First-principles data

In2AlN2 (space group I-4m2) by r²SCAN => density ρ 6.24 g/cm3, energy above the lowest-energy combination of other phases 242 meV/atom, atomization energy per atom 4.04 eV atom⁻¹, DOS at EF 0.15 per eV per atom
Ba3Bi2 (space group Pnma) by r²SCAN+rVV10 => cell volume per atom 45.4 Å3/atom
Cu2Hg2SiSe5 (space group C2221) by r²SCAN+rVV10 => density ρ 6.76 g/cm3, energy above the lowest-energy combination of other phases 14 meV/atom, atomization energy per atom 3.12 eV atom⁻¹, DOS at EF 0.00 per eV per atom
Sc2Mn5 (space group P-1) by r²SCAN => cell volume per atom 16.6 Å3/atom
Mn2WGa (space group Fm-3m) by r²SCAN => largest atomic magnetic moment 3.26 μB, saturation magnetic polarisation Js 1.09 T, magnitude of the spin polarisation P at the Fermi energy 15 %, energy advantage of parallel spin alignment over the best alternative arrangement 104 meV per magnetic atom
TiFeGe (space group Pnma) by r²SCAN => formation energy -0.51 eV atom⁻¹
Ca3Ag4Si3 (space group Cm) by r²SCAN => formation energy -0.36 eV atom⁻¹
AlSi3 (space group R3m) by r²SCAN => net magnetization 0.00 μB per atom